{"formula": "MgMnSc4Te8", "sg": "F-43m", "xc": "DFT-r2SCAN", "mean atomic volume [Å³ per atom]": 31.4}
{"formula": "Ta2FeIrGeSb(122) slab", "sg": "Pmn2_1", "case": "no spin", "xc": "r2SCAN+rVV10", "remark": "may be polar", "specific surface energy [J m⁻²]": 2.66}
{"formula": "B82-Zr2Al", "sg": "P6_3/mmc", "case": "interstitial O (O_i)", "xc": "DFT-r2SCAN", "change in total magnetic moment of the cell on adding one O atom [μ_B]": 0.00}
{"formula": "SiB2O5", "sg": "Pna2_1", "xc": "DFT-HSE06", "theoretical band gap [eV]": 8.30}
{"formula": "CaCoPt4AuSn", "sg": "Pmmn", "xc": "DFT-r2SCAN", "enthalpy of formation [eV/atom]": -0.44}
{"formula": "SrTiF6 (strontium titanium fluoride)", "sg": "P4_2/mcm", "xc": "DFT-r2SCAN", "enthalpy of formation [eV/atom]": -3.94}
{"formula": "TlZn2Cl5 (thallium zinc chloride)", "sg": "Fd-3m", "xc": "DFT-HSE06", "theoretical band gap [eV]": 4.96}
{"formula": "NaSr2(SO4)(SeO4)(OH)", "sg": "P3_121", "xc": "DFT-r2SCAN", "theoretical band gap [eV]": 4.17}
{"formula": "BaIrTe3 (barium iridium telluride)", "sg": "Pnma", "case": "neutral Ba vacancy (V_Ba), Ba-rich", "xc": "DFT-r2SCAN", "formation enthalpy [eV]": 4.36}
{"formula": "WTeSe", "sg": "P31c", "case": "(0001) surface", "xc": "r2SCAN+rVV10", "specific surface energy [J m⁻²]": 0.17}
{"formula": "Ba4NiO5 (barium nickel oxide)", "sg": "Immm", "xc": "DFT-r2SCAN", "mean atomic volume [Å³ per atom]": 18.4}
{"formula": "TlVO3 (thallium vanadium oxide)", "sg": "P2_1/m", "xc": "r2SCAN+rVV10", "D_calc [g/cm3]": 6.24, "atomisation energy per atom [eV/atom]": 5.27, "expt.": "TlVO3 (Pbcm): density = 6.09 g/cm³ (290 K)"}